DFT results

Formula  Space group  System  Theory  Remark  Energy of formation [eV/atom]  observed
HfZrSe2Te2  Pm, no. 6  -  LDA  doubtful: it includes the strain energy of another functional's geometry  -1.13  -
SrTaNO2  Pmc21  -  PBEsol  -  -2.50  -
Rb2K2SeS4  Cmm2, no. 35  -  MACE-MPA-0 (machine-learned potential)  -  -0.67  -
Re2C (rhenium carbide)  P63/mmc, no. 194  -  PBE  -  -0.07  -
La-Cu-Al compound LaCuAl3  I4mm, no. 107  -  PBE+D3(BJ)  doubtful: it includes the strain energy of another functional's geometry  -0.45  -
HgMg4ZnS4Se2  Cm, no. 8  -  r2SCAN  -  -1.25  -
Sn2Pt2Se3S5  -  two-dimensional structure  PET-OMAD-S (machine-learned potential)  -  -0.41  -
tungsten disulfide (WS2)  P63/mmc, no. 194  -  optB88-vdW  doubtful: it includes the strain energy of another functional's geometry  -0.97  formation enthalpy = -62 kcal/mol (298 K)
CoNiB2  P21/m  -  PET-OMat-S (machine-learned potential)  -  -0.30  -
Ag2As2S3Te3  Cm, no. 8  -  PET-OMat-S (machine-learned potential)  -  0.03  -
Pb3SiGe4  P-43m, no. 215  -  PBE  -  0.23  -
chalcopyrite copper aluminum disulfide  -  -  PBE+D3(BJ)  -  -0.88  -
Cs2RbSn3Br9  P-3m1  -  PBE  -  -1.31  -
BaSrBi3Sb3 (barium strontium bismuth antimonide)  P-4m2, no. 115  -  PBE  -  -0.51  -
Al2CTe  R3m, no. 160  -  r²SCAN+D3(BJ)  doubtful: it includes the strain energy of another functional's geometry  -0.04  -
CaAsP2  C2/m, no. 12  -  TPSS  doubtful: it includes the strain energy of another functional's geometry  -0.65  -
Sc4Sb4SeS5Te6  -  sheet  PBEsol  -  -0.82  -
In2AlNP2  P3m1, no. 156  -  PBEsol  -  -0.15  -
Ir-Pt-Ag compound Ir3PtAg4  P-6m2, no. 187  -  PET-OMat-S (machine-learned potential)  -  0.27  -
Zr4Nb2SiCN4  Cm, no. 8  -  PBEsol  -  -0.92  -
ordered Hf0.5Zr0.5Se2  C2/m, no. 12  two-dimensional structure, 1-layer  PET-MAD-S 1.6+D3(BJ) (machine-learned potential)  -  -1.48  -
Ta-Fe compound TaFe3  Fm-3m, no. 225  -  PET-OMat-S (machine-learned potential)  -  -0.10  -
Bi6Te6SeS2  -  two-dimensional structure  PET-OMAD-S (machine-learned potential)  -  -0.28  -
ordered Cd0.5Hg0.5Cl2  C2/m, no. 12  -  PBE+D3  doubtful: it includes the strain energy of another functional's geometry  -0.93  -